Computed values

According to ωB97X-D3(BJ), the product complex (PC) for the abstraction MoBr4(g) + SiH3(g) → MoBr3(g) + SiH3Br(g) (spin multiplicity 4) has a ΔS with respect to the free reactants at 298 K and 1 bar of -129.5 J/(mol K), a Hirshfeld fragment charge (first reactant) of -0.17 e and an excess of spin-up over spin-down electrons on the first reactant's atoms of 2.98. According to ωB97X-D3(BJ), the reactant complex of the gas-phase abstraction Ir(acac)(CO)2 + OH → Ir(CH3C(O)CHC(CH2)O)(CO)2 + H2O (doublet; acac: acetylacetonate) has a ΔS with respect to the free reactants at 298 K and 1 bar of -131.5 J/(mol K), a r_Ir–O (extra reactant–reactant bond) of 2.10 Å, an Ir-O MBO (additional reactant–reactant bond) of 0.71, a Hirshfeld fragment charge (first reactant) of 0.28 e and an excess of spin-up over spin-down electrons on the first reactant's atoms of 0.73. At the ωB97X-D3(BJ) level, the reactant complex (RC) for the abstraction Pt(CH3)2(CO)2(g) + H(g) → Pt(CH2)(CH3)(CO)2(g) + H2(g) (doublet spin state) shows a ΔS with respect to the free reactants at 298 K and 1 bar of -50.4 J/(mol K), a Hirshfeld fragment charge (first reactant) of -0.01 e and an excess of spin-up over spin-down electrons on the first reactant's atoms of 0.01. According to ωB97X-D3(BJ), the product complex of the gas-phase ligand exchange NbF5 + AlH(CH3)2 → NbHF4 + Al(CH3)2F (singlet) has a ΔS with respect to the free reactants at 298 K and 1 bar of -173.3 J/(mol K), a r_F–Al (extra reactant–reactant bond) of 1.84 Å, a F-Al MBO (additional reactant–reactant bond) of 0.53 and a Hirshfeld fragment charge (first reactant) of -0.07 e. At the ωB97X-D3(BJ) level, a gas-phase WOCl4 + BH3 → WH(BH2O)Cl4 addition intermediate (singlet state, after bond formation but before bond cleavage) shows a ΔS with respect to the free reactants at 298 K and 1 bar of -151.0 J/(mol K), a r_W–B (extra reactant–reactant bond) of 2.44 Å, a W-B MBO (additional reactant–reactant bond) of 0.30 and a Hirshfeld fragment charge (first reactant) of 0.12 e. At the ωB97X-D3(BJ) level, the reactant complex of the gas-phase reaction Ru(tmm)(CO)2 + SiH3NHSiH3 → RuH(N(SiH3)2)(tmm)(CO)2 (singlet; second reactant: a molecular model of an imide bridge; surface modeled: silicon nitride; tmm: trimethylenemethane) shows a ΔS with respect to the free reactants at 298 K and 1 bar of -201.2 J/(mol K), a r_Ru–Si (extra reactant–reactant bond) of 2.49 Å, a Ru-Si MBO (additional reactant–reactant bond) of 0.55, a r_Ru–H (extra reactant–reactant bond) of 1.66 Å, a Ru-H MBO (additional reactant–reactant bond) of 0.45 and a Hirshfeld fragment charge (first reactant) of 0.10 e. According to ωB97X-D3(BJ), the reactant complex of the gas-phase abstraction ZrCl4 + SiCl3 → ZrCl3 + SiCl4 (doublet) has a ΔS with respect to the free reactants at 298 K and 1 bar of -161.7 J/(mol K), a r_Zr–Si (extra reactant–reactant bond) of 3.08 Å, a Zr-Si MBO (additional reactant–reactant bond) of 0.26, a Hirshfeld fragment charge (first reactant) of -0.07 e and an excess of spin-up over spin-down electrons on the first reactant's atoms of 0.30. At the ωB97X-D3(BJ) level, the reactant complex of the gas-phase ligand exchange Cu(acac)2 + Zn(C2H5)2 → Cu(C2H5)(acac) + Zn(C2H5)(acac) (doublet; acac: acetylacetonate) shows a ΔS with respect to the free reactants at 298 K and 1 bar of -186.1 J/(mol K), a Hirshfeld fragment charge (first reactant) of 0.26 e and an excess of spin-up over spin-down electrons on the first reactant's atoms of 1.00. At the ωB97X-D3(BJ) level, the reactant complex of the gas-phase protolysis Ni(acac)2 + HCl → Ni(acac)Cl + Hacac (triplet; Hacac: acetylacetone (enol), acac: acetylacetonate) (remark: a ground state's spin is unsure) shows a ΔS with respect to the free reactants at 298 K and 1 bar of -131.3 J/(mol K). According to ωB97X-D3(BJ) (ωB97X-V for some structures), the reactant complex of the gas-phase oxidative addition CoCp(CO) + SiH2Cl2 → Co(SiH2Cl)CpCl(CO) (2S+1 = 3) has a ΔS with respect to the free reactants at 298 K and 1 bar of -143.6 J/(mol K). According to ωB97X-D3(BJ), the reactant complex of the gas-phase abstraction Co(acac)2 + H → Co(CH3C(O)CHC(CH2)O)(acac) + H2 (quintet; acac: acetylacetonate) has a ΔS with respect to the free reactants at 298 K and 1 bar of -47.1 J/(mol K), a Hirshfeld fragment charge (first reactant) of -0.01 e and an excess of spin-up over spin-down electrons on the first reactant's atoms of 3.02. According to ωB97X-D3(BJ), the product complex of the gas-phase ligand exchange Co(acac)2 + AlH3 → CoH(acac) + AlH2(acac) (quartet; acac: acetylacetonate) has a ΔS with respect to the free reactants at 298 K and 1 bar of -148.9 J/(mol K), a r_Co–Al (extra reactant–reactant bond) of 2.69 Å, a Co-Al MBO (additional reactant–reactant bond) of 0.20, a r_Co–H (extra reactant–reactant bond) of 1.76 Å, a Co-H MBO (additional reactant–reactant bond) of 0.38 and a r_O–Al (extra reactant–reactant bond) of 2.04 Å. According to ωB97X-D3(BJ), the product complex of the gas-phase protolysis Pt(MeCp)(CH3)3 + HI → Pt(CH3)3I + MeCpH (singlet; MeCpH: 1-methylcyclopentadiene) has a ΔS with respect to the free reactants at 298 K and 1 bar of -154.4 J/(mol K), a r_C–I (extra reactant–reactant bond) of 4.69 Å, a C-I MBO (additional reactant–reactant bond) of 0.13 and a Hirshfeld fragment charge (first reactant) of 0.31 e. According to ωB97X-D3(BJ), the reactant complex of the gas-phase reaction Mo(CO)5 + cyclo[NHSiH2NHSiH2] → MoH(cyclo[NSiH2NHSiH2])(CO)5 (singlet; second reactant: a molecular model of a silazane ring of two Si; surface modeled: silicon nitride) (remark: a structure keeps a stray imaginary mode) has a ΔS with respect to the free reactants at 298 K and 1 bar of -172.4 J/(mol K). At the ωB97X-D3(BJ) level, the reactant complex of the gas-phase oxidative addition Ir(C2H4)(acac) + NH3 → IrH(C2H4)(acac)(NH2) (singlet; acac: acetylacetonate) shows a ΔS with respect to the free reactants at 298 K and 1 bar of -149.3 J/(mol K) and a Hirshfeld fragment charge (first reactant) of -0.29 e. At the ωB97X-D3(BJ) level, the reactant complex of the gas-phase abstraction Ni(tmeda)Cl2 + SiH3 → Ni(tmeda)Cl + SiH3Cl (doublet; tmeda: tetramethylethylenediamine) shows a ΔS with respect to the free reactants at 298 K and 1 bar of -169.0 J/(mol K), a r_Ni–Si (extra reactant–reactant bond) of 2.27 Å, a Ni-Si MBO (additional reactant–reactant bond) of 0.72, a r_Cl–Si (extra reactant–reactant bond) of 2.86 Å, a Cl-Si MBO (additional reactant–reactant bond) of 0.16 and a Hirshfeld fragment charge (first reactant) of 0.02 e. At the ωB97X-D3(BJ) level, the product complex of the gas-phase protolysis Ti(N(CH3)2)4 + HCOOH → Ti(N(CH3)2)3(HCOO) + HN(CH3)2 (singlet state) shows a ΔS with respect to the free reactants at 298 K and 1 bar of -196.4 J/(mol K) and a Hirshfeld fragment charge (first reactant) of 0.14 e. At the ωB97X-D3(BJ) level, the reactant complex of the gas-phase abstraction MoH2Cp2 + NH2 → MoHCp2 + NH3 (doublet spin state) shows a ΔS with respect to the free reactants at 298 K and 1 bar of -108.5 J/(mol K), a Hirshfeld fragment charge (first reactant) of 0.03 e and an excess of spin-up over spin-down electrons on the first reactant's atoms of 0.01. At the ωB97X-D3(BJ) level, an intermediate of the gas-phase ligand exchange Co(CH2CHCH2)(CO)3 + AlCl3 → CoCl(CO)3 + Al(CH2CHCH2)Cl2 (singlet, with both the old and the new bonds) shows a ΔS with respect to the free reactants at 298 K and 1 bar of -166.8 J/(mol K) and a Hirshfeld fragment charge (first reactant) of 0.23 e. At the ωB97X-D3(BJ) level, the pre-reactive complex in the gas-phase reaction of HCl with SiH(NH2)3 to give H2 and SiCl(NH2)3 (singlet; second reactant: a molecular model of a hydride on nitride; surface modeled: silicon nitride) shows a ΔS with respect to the free reactants at 298 K and 1 bar of -127.1 J/(mol K), a r_H–N (extra reactant–reactant bond) of 1.73 Å, a H-N MBO (additional reactant–reactant bond) of 0.12 and a Hirshfeld fragment charge (first reactant) of -0.14 e. According to ωB97X-D3(BJ), the product complex of the gas-phase reaction Si(CH3)3(N(CH3)2) + Si(O)(OSiH3)3 → Si(CH2)(CH3)2(N(CH3)2) + Si(OH)(OSiH3)3 (doublet; second reactant: a molecular model of a non-bridging oxygen, which is an Si-O radical; surface modeled: silica) has a ΔS with respect to the free reactants at 298 K and 1 bar of -212.5 J/(mol K), a Hirshfeld fragment charge (first reactant) of 0.30 e and an excess of spin-up over spin-down electrons on the first reactant's atoms of 0.97. At the ωB97X-D3(BJ) level, a ligand-exchange intermediate for ScCl3(g) + Al(C2H5)3(g) → Sc(C2H5)Cl2(g) + Al(C2H5)2Cl(g) (singlet state, after bond formation but before bond cleavage) shows a ΔS with respect to the free reactants at 298 K and 1 bar of -188.5 J/(mol K), a r_Sc–C (extra reactant–reactant bond) of 2.57 Å, a Sc-C MBO (additional reactant–reactant bond) of 0.19 and a Hirshfeld fragment charge (first reactant) of -0.14 e. According to ωB97X-D3(BJ), the product complex of the gas-phase protolysis Pt(MeCp)(CH3)3 + HCOOH → Pt(HCOO)(CH3)3 + MeCpH (singlet; MeCpH: 1-methylcyclopentadiene) has a ΔS with respect to the free reactants at 298 K and 1 bar of -186.1 J/(mol K) and a Hirshfeld fragment charge (first reactant) of 0.33 e. At the ωB97X-D3(BJ) level, the reactant complex of the gas-phase ligand exchange Al(CH3)2Cl + Zn(C2H5)2 → Al(C2H5)(CH3)Cl + Zn(C2H5)(CH3) (singlet) shows a ΔS with respect to the free reactants at 298 K and 1 bar of -185.6 J/(mol K), a r_Cl–Zn (extra reactant–reactant bond) of 2.46 Å, a Cl-Zn MBO (additional reactant–reactant bond) of 0.45 and a Hirshfeld fragment charge (first reactant) of -0.17 e. At the ωB97X-D3(BJ) level, the product complex of the gas-phase abstraction Ru(dmpd)2 + OH → Ru(CH3C(CH2)CHC(CH2)CH2)(dmpd) + H2O (doublet; dmpd: 2,4-dimethylpentadienyl) shows a ΔS with respect to the free reactants at 298 K and 1 bar of -106.3 J/(mol K), a Hirshfeld fragment charge (first reactant) of 0.17 e and an excess of spin-up over spin-down electrons on the first reactant's atoms of 1.00. At the ωB97X-D3(BJ) level, the reactant complex of the gas-phase ligand exchange Rh(acac)(cod) + Al(CH3)3 → Rh(CH3)(cod) + Al(acac)(CH3)2 (singlet; acac: acetylacetonate, cod: 1,5-cyclooctadiene) shows a ΔS with respect to the free reactants at 298 K and 1 bar of -184.7 J/(mol K) and a Hirshfeld fragment charge (first reactant) of 0.34 e. At the ωB97X-D3(BJ) level, the product complex of the gas-phase reaction Ru(C2H5)Cp(CO)2 + SiCl(OSiH3)3 → RuCpCl(CO)2 + Si(OSiH3)3(CH2CH3) (singlet; second reactant: a molecular model of a chloride; surface modeled: silica) shows a ΔS with respect to the free reactants at 298 K and 1 bar of -204.4 J/(mol K) and a Hirshfeld fragment charge (first reactant) of 0.36 e. At the ωB97X-D3(BJ) level, the pre-reaction complex of the gas-phase ligand exchange WOF4 + AlH3 → WH(O)F3 + AlH2F (singlet state) shows a ΔS with respect to the free reactants at 298 K and 1 bar of -144.6 J/(mol K), a r_W–Al (extra reactant–reactant bond) of 2.83 Å, a W-Al MBO (additional reactant–reactant bond) of 0.24, a r_O–Al (extra reactant–reactant bond) of 1.85 Å, an O-Al MBO (additional reactant–reactant bond) of 0.64 and a Hirshfeld fragment charge (first reactant) of -0.07 e. According to ωB97X-D3(BJ), the pre-reactive complex of the abstraction InCl3 + CH3 → InCl2 + CH3Cl in the gas phase (doublet spin state) has a ΔS with respect to the free reactants at 298 K and 1 bar of -120.2 J/(mol K), a r_In–C (extra reactant–reactant bond) of 2.53 Å, an In-C MBO (additional reactant–reactant bond) of 0.41, a Hirshfeld fragment charge (first reactant) of -0.19 e and an excess of spin-up over spin-down electrons on the first reactant's atoms of 0.22. At the ωB97X-D3(BJ) level, the initial complex formed between RhH(CO)4 and SiH2 in the gas phase en route to the insertion product Rh(SiH3)(CO)4 (singlet state) shows a ΔS with respect to the free reactants at 298 K and 1 bar of -142.0 J/(mol K), a r_C–Si (extra reactant–reactant bond) of 2.55 Å, a C-Si MBO (additional reactant–reactant bond) of 0.29 and a Hirshfeld fragment charge (first reactant) of 0.31 e. According to ωB97X-D3(BJ) (ωB97X-V for some structures), an intermediate of the gas-phase reaction WCl5 + Si(NH2)4 → W(NHSi(NH2)3)Cl4 + HCl (doublet, whose only reacting bonds are the old H-N and the new W-N; second reactant: a molecular model of an amino group; surface modeled: silicon nitride) has a ΔS with respect to the free reactants at 298 K and 1 bar of -173.1 J/(mol K). At the ωB97X-D3(BJ) level, the product complex for the gas-phase ligand-exchange reaction CuCl + SiH2I2 → CuI + SiH2ClI (singlet state) shows a ΔS with respect to the free reactants at 298 K and 1 bar of -132.9 J/(mol K), a r_Cu–I (extra reactant–reactant bond) of 2.48 Å, a Cu-I MBO (additional reactant–reactant bond) of 0.59 and a Hirshfeld fragment charge (first reactant) of 0.13 e.